Calculated properties

compound  system  theory  remark  result
bare Mo(110)  reaction MoO2Cl2 → MoO2Cl* + Cl* at a full inhibitor layer of benzenethiol (bound by PhSH → C6H5S* + ½ H2; 2.0 per nm²), less one molecule per cell,, 1.54 nm² cell, gas at 10 Pa  transition-state theory on r2SCAN+rVV10  not checked against measurements; an upper limit; with estimated vibrations  log10 of the probability of reaction per gas-surface collision at 400 °C 0.0
bare (100) face of TiN  reaction RuO4 → RuO3* + O* at a full inhibitor layer of 3-hexyne (bound by hexyne → C6H9* + ½ H2; 2.8 per nm²), less one molecule per cell,, 1.78 nm² slab cell, gas phase at 10 Pa  transition-state theory on r2SCAN+rVV10  not checked against measurements; from a constrained structure, not a true saddle; its electronic state is in doubt; no saddle was found; with estimated vibrations  log10 of the probability of reaction per gas-surface collision at 250 °C 0.0